Computed values

| Crystal | Space group | System | Functional | Remark | Result |
|---|---|---|---|---|---|
| Ge(111) covered by 1 ML H (one per top Ge atom) | - | etch step (*Ge)GeI3 + I(g) → *Ge• + GeI4(g) (I• breaking the last Ge-Ge back bond), 1.25 nm^2 surface supercell | r2SCAN+rVV10 | not checked against measurements; its electronic state is in doubt; other bonds change too | E_des(product) 0.43 eV |
| monoclinic HfO2 | P21/c | interstitial Rh, charge +2, spin 1/2, about Ci symmetry, nucleus: Hf with 7 O at 2.04 to 2.25 Å and 1 Rh at 2.57 Å, 2.57 Å from the atom with the most spin, mean of 2 alike | DFT-HSE06 | - | ∫(ρ↑ − ρ↓) dV over the atom's Voronoi cell -0.003 electrons; d contribution to the site's PAW-sphere spin magnetisation -0.003 electrons |
| reaction Mo(PhEt)* + O* → Mo* + cyclo[C(CH2CH3)(O)CHCHCHCHCH]* on Mo(110) | - | PhEt: ethylbenzene | harmonic transition-state theory on optB88-vdW//rev-vdW-DF2 | the same calculation in rev-vdW-DF2 missed its lab check on barriers; an adsorbate's ring lies on the surface, and has nearly left its metal; the saddle is only one stage's, and another may be higher; the barrier may be far too high, as the path may not begin at the reactant's lowest pose; DFT didn't follow the whole path | log10 k_fwd (s⁻¹ per site, unit coverages) at 200 °C -18.2; log10 k_fwd (s⁻¹ per site, unit coverages) at 300 °C -12.9; log10 k_fwd (s⁻¹ per site, unit coverages) at 400 °C -9.1 |
| uncoated GaN(10-10) substrate | - | ordered monolayer of the sulfonic acid C6H6O3S (R-SO3H → RSO3* + H*, R = phenyl, H* on a surface anion), coverage 4.06 molecules nm⁻², 2 per surface cell | optB88-vdW on rev-vdW-DF2 geometries | not checked against measurements | average reaction energy per adsorbate (uncoated surface and gas as reference, negative = favourable) -3.96 eV |
| OH-terminated α-cristobalite SiO2(101), 4.9 single SiOH/nm² | - | reaction O-H* + CrO2Cl2 → O-CrO2Cl* + HCl (first ligand exchange), periodic surface cell, 1.63 nm² | r2SCAN+rVV10 | - | ZPE(TS) − ZPE(adsorbed state) -0.05 eV; ZPE contribution to the saddle-point energy relative to the separated reactants -0.03 eV; zero-point correction to E_ads before reaction 0.02 eV; ZPE contribution to the overall reaction energy, with reactants and products both at infinite separation -0.12 eV |
| CH3N(CH3)CH2C(CH3)O on the (001) face of Al/Cu-terminated η2-CuAl in the b < c < a setting | - | - | rev-vdW-DF2 | - | ΔE_ZPE upon adsorption 0.07 eV; net charge of the adsorbed species by Bader analysis -1.58 e; work function change upon adsorption at one adsorbate per 1.23 nm² -0.48 eV; highest adsorbate normal-mode frequency (harmonic approximation) 3051 1/cm |
| amorphous indium-gallium oxide (1:5 In:Ga) | - | O atom (bonded to 3 Ga; 2.01 Å from the defect) at an O vacancy with two H 4.0 and 5.8 Å away (charge +2; as one H on metal and a hydroxyl; the missing O was bonded to 3 Ga; the metals nearest to the vacant site are Ga at 2.1 Å, Ga at 2.2 Å, Ga at 2.6 Å, Ga at 2.8 Å and Ga at 3.0 Å) | DFT-r2SCAN | such values missed their lab check; a learned potential made the glass; includes a lasting rearrangement of the glass | C_Q (e²qQ/h) of ¹⁷O 6.28 MHz; electric field gradient asymmetry parameter 0.41 |
| nitrogen adatom on a single layer of WSi2N4 in vacuum, with no substrate | - | - | DFT-HSE06 | such sites, shapes and spins missed their lab check | overall spin moment when the charge is +1 2 Bohr magnetons; overall spin moment when the charge is 0 1 Bohr magnetons; overall spin moment when the charge is -1 2 Bohr magnetons; overall spin moment when the charge is -2 1 Bohr magnetons |
| 4H-carborundum | - | gold in an interstitial position (Au(i)), 4H polytype, charge 0, spin 1/2, about C1 symmetry, nucleus: C with 4 Si at 1.83 to 1.90 Å, 1.83 Å from the atom with the most spin | r2SCAN on HSE06 geometries | this charge is never the stable one | ∫(ρ↑ − ρ↓) dV over the atom's Voronoi cell 0.045 electrons |
| Be-for-Ru substitution in amorphous Ru50Zr50 | - | site-averaged | RPBE on r2SCAN geometries | not checked against measurements; a learned potential made the glass | substitutional defect formation energy (bulk Be and bulk Ru reservoirs) 0.33 eV |
| amorphous indium-gallium oxide (3:1 In:Ga) | - | In atom (bonded to 5 O at 2.04 to 2.19 Å), non-defective cell, melt-quench realization 5 | HSE06 on r2SCAN geometries | such values missed their lab check, which had only other elements; a learned potential made the glass; the sign means little, as η is near 1 | QCC C_Q for In-115 192 MHz |
| a-InGaZnO (In:Ga:Zn = 1:3:2) | - | random atom, non-defective | LAK ΔSCF on r2SCAN geometries | not checked against measurements; a learned potential made the glass | average O 1s chemical shift from the mean oxygen binding energy in the defect-free film (64 sites) 0.00 eV; O 1s core-level binding energy shift relative to the O average in the defect-free film (minimum over 64 sites) -0.88 eV; O 1s BE shift vs. the defect-free film's O mean (highest of 64 sites) 0.95 eV; 1-sigma scatter of the oxygen 1s core-electron binding energy shift (ΔCEBE) across 64 sites 0.40 eV; O 1s core-level binding energy shift relative to the O average in the defect-free film, averaged over the 17 sites bonded to 2 Ga and 1 Zn 0.20 eV; O 1s ⟨ΔE_b⟩ over the 7 sites with bonds to 3 Ga (zero at the mean O binding energy of the film without defects) 0.45 eV |
| the transition state of the gas-phase protolysis RhCl3 + HN(CH3)2 → Rh(N(CH3)2)Cl2 + HCl | - | triplet path | ωB97X-D3(BJ) | - | r_H–Cl (forming bond) 1.36 Å; Mayer's bond order for the nascent hydrogen-chlorine bond 0.79 |
| CH3OH* dissociation into CH3O* + H* on the Ir(211) surface at an acac coverage of 1.6 nm⁻² | - | 1.82 nm² cell, acac: acetylacetonate | rev-vdW-DF2 | this method missed its lab check on clean surfaces' barriers; the layer has a lower arrangement that the search missed; the barrier may be too high, as the path starts above the reactants' lowest state; the search may have missed a lower arrangement of the layer; the clean surface's cell may differ in width | ΔE_a,app (covered − clean), with gas-phase reference states 0.16 eV |
| gaseous ZrF4(OH2) | - | name: aquatetrafluorozirconium | binary-encounter-Bethe (BEB) theory on G0W0 levels//ωB97X-D3(BJ) | not checked against measurements | maximum total ionisation cross section by electron impact 10.9 Å²; E(σ_max) for electron-impact ionization 110 eV |
| missing oxygen atom in amorphous In-Y oxide with an In-to-Y atomic ratio of 5:1 | - | - | DFT-r2SCAN | a learned potential made the glass; not checked against measurements; the RPA puts such levels lower in energy; some of its traps are shallow in r2SCAN, and may ionise in a larger cell; leaves out sites that trap nothing; at some sites another trap is over 1 eV lower | SD of the (+2/0) CTL over sites 0.46 eV; standard deviation of the (+2/0) charge transition level over sites, after any downhill hop in each charge state 0.60 eV; site-to-site standard deviation of the ε(+2/0) charge-transition level, both charge states at the same site 0.55 eV |
| dissociation of adsorbed RuOF4 into adsorbed RuF4 and O on CO-precovered Ru(0001) (7.9 CO per nm²) | - | cell cross-section 1.02 nm^2 | RPBE//rev-vdW-DF2 | - | forward activation barrier from the adsorbed reactant 0.14 eV; apparent activation energy relative to the gas-phase reactant -0.94 eV; ΔE_a,app (covered − clean), with gas-phase reference states 2.00 eV |
| reaction AlH(MeCp)* → Al(MeCp)* + H* on Al-terminated D023-ZrAl3(110) | - | - | harmonic transition-state theory on RPBE//rev-vdW-DF2 | - | log10(k_f/s⁻¹) at 200 °C 12.2; log10(k_f/s⁻¹) at 300 °C 12.4; log10(k_f/s⁻¹) at 400 °C 12.5; log10 of the reverse rate constant in s⁻¹ at 300 °C, per site at unit coverages 11.3 |
| hexagonal InN (indium mononitride) | #186 | wurtzite phase, under uniaxial tensile stress in the [0001] direction | HSE06 on r2SCAN geometries | on a coarse k-mesh that may miss the band edges | band gap at the r2SCAN maximum stress 0.00 eV |
| amorphous In-Ga oxide (In:Ga = 2:1) | - | In atom (bonded to 6 O; 3.72 Å from the defect) at an O vacancy holding one H (charge +1; as H on metal; the missing O was bonded to 2 In and 1 Ga; nearest metals Ga at 1.9 Å, In at 2.1 Å, In at 2.7 Å, In at 3.3 Å and In at 3.5 Å) | DFT-r2SCAN | such values missed their lab check, which had only other elements; a learned potential made the glass | QCC C_Q for In-115 410 MHz; electric field gradient asymmetry parameter 0.69 |
| Si dangling bond back-bonded to three C atoms near the interface of SiO2 on the polar (0001) and (000-1) faces of 4H-SiC | - | 0.8 Å into the 4H-SiC from interface 1, the Si face, (0001), of 4H-SiC against SiO2, total charge 0, reaction: Si-H + H′2 → Si-H′ + HH′ | r2SCAN + transition-state theory with a kT/h prefactor | one path at one site in one model; an end point may not be fully relaxed; the products have a lower arrangement; the same calculation in HSE06 missed its lab check | log10 k_−1 (k_−1 in s⁻¹, reverse step, ZPE-corrected) at 125 °C -20.1; log10 k_−1 (k_−1 in s⁻¹, reverse step, ZPE-corrected) at 400 °C -6.4 |
| isolated Ga adatom on the bare GaAs(110) surface | - | - | transition-state theory on PBEsol with r2SCAN+rVV10's prefactor | the same calculation in r2SCAN+rVV10 missed its lab check on barriers | k_hop,2 per path, second-easiest direction (T = 25 °C) 1900 s⁻¹; k_hop,2 per path, second-easiest direction (T = 100 °C) 120000 s⁻¹; k_hop,2 per path, second-easiest direction (T = 250 °C) 1.4e+07 s⁻¹; k_hop,2 per path, second-easiest direction (T = 400 °C) 1.9e+08 s⁻¹ |
| (Li, B)-codoped w-ZnO with Li on 8.33% and B on 8.33% of cation sites | - | σ = 0, Zn40Li4B4O48 SQS (one configuration), homogeneous P reversal, wurtzite → h-BN-like → inverted wurtzite | DFT (LDA) | the same calculation in r2SCAN+rVV10 missed its lab check; real films switch at far lower fields | theoretical intrinsic coercivity from the steepest slope of the polarization-reversal path, forward 18.2 MV/cm; intrinsic coercive field from the maximum slope of the switching path, backward 24.3 MV/cm |
| Ni(iPr-amd)2 adsorbed on Ni/Si-terminated NiSi(111) precovered with 2.6 H per nm² | - | 1.54 nm² cell, iPr-amd: N,N'-diisopropylacetamidinate | rev-vdW-DF2 | the layer rearranges into a higher form than its reference, and a lower one may exist | net charge of the adsorbed species by Bader analysis -1.40 e; change in surface work function after adsorption -1.43 eV |
| intermediate in the aqueous oxidation of the Si-Si bond of SiF3-SiH2BH3⁻ (a cluster model of boron-doped silicon) by peracetic acid | - | 3 further explicit waters, etchant at 1 mol/L, multistep oxidation; at this point: adduct | ωB97M-V/SMD//B3LYP-D4 | - | Wiberg bond order (WBO) of the silicon–silicon bond to the leaving group 0.88; IAO partial charge of the central Si 1.61 e; charge of the departing Si atom in the intrinsic atomic orbital basis 0.24 e; WBI(Si–O, new bond) 0.48 |
| the gas-phase dissociative ionization e⁻ + TiCl(NMe2) → TiCl + NMe2⁺ (rearranged) + 2 e⁻ | - | - | PBE0-D3(BJ)//ωB97X-D3(BJ) | not checked against measurements | minimum energy thermochemically required for the reaction at 0 K 9.36 eV |
| orthorhombic MoN (molybdenum mononitride) | #62 | dissolved Pt, chemical-potential range limited by precipitation of the pure elements or by vacancies forming spontaneously, without other compounds as competing phases | optB86b-vdW on r2SCAN geometries | the same calculation in r2SCAN missed its lab check; the perfect host can distort, which makes this less sure; this route is in doubt | equilibrium activation energy Q for diffusion via Mo vacancies in the Mo-rich limit, measured from its lowest-energy site 3.35 eV; equilibrium activation energy Q for diffusion via Mo vacancies in the N-rich limit, measured from its lowest-energy site 2.28 eV |
| cubic CaO (burnt lime) | #225 | under [100] uniaxial tensile stress | DFT-r2SCAN | not checked against measurements; approximate; only a few wavevectors were tested | ideal strength (true stress, limited by phonon instability) 10.5 GPa; tensile ε_eng at instability onset 8.6 % |
| AlF2I* → AlFI* + F* on the Al-terminated Ni2Al3(10-11) surface | - | - | RPBE//rev-vdW-DF2 | - | forward activation barrier from the adsorbed reactant 0.56 eV; apparent activation energy relative to the gas-phase reactant -1.47 eV |
| HCl* decomposition into Cl* and H* on the Si-terminated (110) surface of Mo3Si precovered with 11.8 N atoms per nm² | - | cell cross-section 1.35 nm^2 | harmonic transition-state theory on RPBE//rev-vdW-DF2 | the surface itself rearranges; the layer rearranges into a lower form than its reference; an adsorbed state may be short-lived; the layer has a lower arrangement that the search missed; counts from the reactant's rearranged layer; the top may be too high, as its layer is in a higher form than the reactant's; may include a further rebuilding of the surface; the barrier may be far too high, as the top wasn't joined to the reactant; no saddle, as the path falls straight to the products | log10(k_f/s⁻¹) at 200 °C 8.3; log10(k_f/s⁻¹) at 300 °C 9.0; log10(k_f/s⁻¹) at 400 °C 9.5 |
| zincblende gallium monophosphide | #216 | nitrogen–silicon defect pair (NP–SiGa), charge -1, Cs symmetry, local vibrational mode: the 6th highest of 8, mostly of atoms other than the defect's Si and N, in a phonon gap | DFT-r2SCAN | - | fraction of the mode's kinetic energy on a P atom 2.43 Å from the defect's Si atom (larger fraction of 2 such atoms) 0.18; fraction of the mode's kinetic energy on a P atom 2.43 Å from the defect's Si atom (smaller fraction of 2 such atoms) 0.13; mode kinetic energy fraction on the larger contributor of 2 nearby P atoms 0.13; fractional contribution of a nearby phosphorus atom to the kinetic energy of the mode (lesser of 2 such contributions) 0.10 |
| alpha-aluminum(III) oxide | #167 | technetium on the aluminum site (TcAl), N↑ − N↓ equivalent to 3 μB at q = +1 and 2 μB at q = 0 | r2SCAN + one-dimensional multiphonon theory with HSE06 coupling | other routes probably dominate; such values missed their lab check badly, and real capture can be far faster | direct multiphonon hole capture cross-section at room temperature, charge state 0 1.4e-24 cm² |